DFT results

With DFT-r2SCAN, we obtain for the (100) surface plane of MoCr4 [No. 87] (16.1 Å film) a surface energy per unit area of 3.46 J m-2. With DFT-PBEsol, we obtain for LiRhSe2 [No. 164] a cell volume per atom of 17.5 Å³ per atom. Calculations on ordered Ta0.75Nb0.25Ru3 [No. 229] with PET-MAD-S 1.6 (machine-learned potential) yield a cell volume per atom of 14.6 Å³ per atom. Calculations on the (100) surface plane of CrIr [No. 51] (6.3 Å film) with rMS-RPBEl (remark: doubtful) yield a N(E) within ~0.2 eV of EF of 1.022 states/eV per atom, a spin polarization P close to the Fermi level of 1.77 % and a maximum local spin moment of 2.252 μ_B.